First-principles data

At the DFT (LDA) level, monoclinic CCr$_2$Sc$_2$Si$_2$(100) (space group C2/m) (12.7 Å film) shows an electron work function of 3.55 eV. According to DFT-HSE06, monoclinic LaLu$_4$O$_{12}$Y$_3$ (space group Pm) has a median ħω of optical transitions of 10.51 eV. According to DFT-PBEsol, the (001) surface of α-cristobalite SiO2 (space group P41212) (7.0 Å film) has a surface energy of 2.06 J m-2. Experimentally, SiO2 (phase not stated) has a mean surface energy of 0.287 J/m². At the DFT-PBEsol level, tetragonal BaO$_6$Sn$_2$Ti (space group P4mm) shows a lattice parameter a of 4.006 Å, a length of lattice vector c of 8.178 Å, a D$_{calc}$ of 6.561 g/cc, a mean nearest-neighbor separation of 2.103 Å and an average distance d$_{avg}$ from Ba to the 12 nearest atoms of 2.842 Å. At the BEEF-vdW level, cubic CoGeMn$_2$ (space group F-43m) shows a density of states within about 0.4 eV of the Fermi energy of 1.233 states/eV per atom, a spin polarization near E$_F$ of -32.29 % and a largest on-site spin moment of 2.914 μ_B. According to PET-MAD-S 1.6 (machine-learned potential), a neutral iridium vacancy (VIr) in rhombohedral Al$_3$IrMo$_3$Pt (space group R3) (32-atom cell, from the pure elements) has an E$_f$ of 3.30 eV. At the PET-OMat-S (machine-learned potential) level, cubic Pd$_2$Si (space group Fm-3m) shows a wavenumber of the lowest-lying optical phonon at the Brillouin zone centre (negative if imaginary) of 184.7 cm-1. At the DFT-HSE06 level, antimony-site germanium (GeSb) (site 2 of 2) in trigonal AsGa$_6$P$_3$Sb$_2$ (space group P3m1) (1 in 6) (remark: doubtful) shows a net μ$_{spin}$ per cell of 0.000 μ_B and a largest on-site spin moment of 0.002 μ_B. According to MGGAC, monoclinic ordered MgAl$_{0.5}$In$_{1.5}$Te$_4$ (space group C2) has an electron effective mass of 0.25 m_0. According to PET-MAD-S 1.6 (machine-learned potential), a neutral strontium vacancy (VSr) in tetragonal IrSr$_2$Zn$_7$ (space group P-4m2) (30-atom cell, from the pure elements) (remark: doubtful: it relaxed to a cell whose proportions differ from the given one's by over 8%) has an E$_f$ of 2.97 eV. At the r²SCAN+SOC level, CaRh2GaGe (space group I4mm) shows a density of states within about 0.2 eV of the Fermi energy of 0.401 states/eV per atom. According to DFT-r2SCAN, aluminum-site germanium (GeAl) in tetragonal AlCsTe$_2$ (space group I4/mcm) (1 in 8) has a net μ$_{spin}$ per cell of 0.997 μ_B and a largest on-site spin moment of 0.117 μ_B. According to DFT-PBEsol, the (11-20) surface of LiTbSe2 (space group R-3m) (4.0 Å film) has a mean nearest-neighbor separation of 2.549 Å, a slab thickness between the outermost nuclei of 2.250 Å and a minimum atomic pair distance r$_{min}$ of 2.508 Å. According to DFT-PBEsol, tetragonal Au$_2$GdSi$_2$ (space group P4/nmm) has a density of states within about 0.4 eV of the Fermi energy of 0.784 states/eV per atom, a spin polarization near E$_F$ of -59.82 % and a largest on-site spin moment of 6.967 μ_B. According to SCAN+rVV10, a neutral platinum vacancy (VPt) (5-fold site) in tetragonal As$_4$La$_2$Pt$_3$Ru (space group P-4m2) (30-atom cell) has a density of states within about 0.4 eV of the Fermi energy of 0.513 states/eV per atom. According to BLYP, tetragonal ordered CdSe$_{0.5}$Te$_{0.5}$(110) (space group I-42d) (6.7 Å film) has an electron affinity χ of 3.89 eV. At the DFT-PBEsol level, hexagonal Ge$_2$IrLa$_3$Sn$_3$(10-10) (space group P-62m) (6.6 Å film) shows a surface energy of 0.74 J m-2. At the MS-B86bl level, tetragonal AgVZr (space group P4/nmm) shows a density of states within about 0.2 eV of the Fermi energy of 0.858 states/eV per atom. At the DFT-r2SCAN level, tetragonal Pd$_2$Sc$_2$Sn (space group P4/mbm) shows a density of states within about 0.4 eV of the Fermi energy of 0.548 states/eV per atom. According to DFT-PBEsol, a neutral molybdenum vacancy (VMo) (8-fold site) in tetragonal FeMo$_4$Ta$_5$ (space group P4/mmm) (40-atom cell, from the pure elements) has an E$_f$ of 3.50 eV. At the WC level, palladium-site copper (CuPd) in tetragonal Ge$_2$Ni$_2$PdPt (space group P4mm) (1 in 4) shows a density of states within about 0.4 eV of the Fermi energy of 0.299 states/eV per atom. According to DFT-HSE06, a neutral barium vacancy (VBa) (6-fold site) in orthorhombic Ba$_4$BiI$_5$ (space group Immm) (30-atom cell) has an average outward displacement of the defect's nearest neighbors of 0.053 Å and a largest atomic shift in the host crystal of 0.358 Å. According to DFT-PBEsol, germanium-site antimony (SbGe) in cubic Co$_7$Ge$_6$Ti$_4$ (space group Im-3m) (16.7% Sb) has a density of states within about 0.4 eV of the Fermi energy of 0.886 states/eV per atom. At the DFT-HSE06 level, hexagonal AgAu$_5$(10-10) (space group P-62m) (4.3 Å film) shows a density of states within about 0.2 eV of the Fermi energy of 0.208 states/eV per atom.